Formula; Symmetry; Theory; Mean atomic volume [Å³/atom]
Ag2Al2SeS3; C2; PBEsol; 21.5